First-principles data

formula  symmetry  system  functional  result
Sr2CaO3  P-3m1  +1% biaxial strain in the (0001) plane, other dimensions held  M06  computed lowest direct bandgap 5.804 eV
SbN<sub>2</sub>F<sub>5</sub>  Immm, orthorhombic  -  HSE06+D3(BJ)  cell volume per atom 17.5 Å^3/atom
TaNb<sub>2</sub>Cr<sub>2</sub>Mo  Cmmm, orthorhombic  +2.4% (010) biaxial strain  DFT (LDA)  electronic density of states near the Fermi level (within about 0.2 eV) 0.767 states/eV per atom; total energy per atom referenced to zero strain 17.57 meV atom⁻¹; avg. in-plane stress (+ = tension) 7.484 GPa
Ti<sub>4</sub>CuAg  P4/mmm, tetragonal  -  AM05  cell volume per atom 15.7 Å^3/atom
CdRhPdZn  F-43m, cubic  keeping the MgRhPdZn lattice  OFR2  electronic density of states near the Fermi level (within about 0.2 eV) 0.215 states/eV per atom; mean Fermi speed 8.090 10⁵ m/s
TaFe3Ni2  Fmm2  -  DFT-r2SCAN  lowest Γ-point phonon frequency excluding acoustic modes (imaginary reported as negative) 121.2 cm-1
Ca<sub>2</sub>MgO<sub>3</sub>  Immm, orthorhombic  at a pressure of 3 GPa  DFT (LDA)  cell volume per atom 11.6 Å^3/atom
ordered Mg<sub>0.2</sub>Hg<sub>0.2</sub>Zn<sub>0.6</sub>S  R3m, rhombohedral  -  DFT-PBEsol  CBM effective mass 0.15 m_0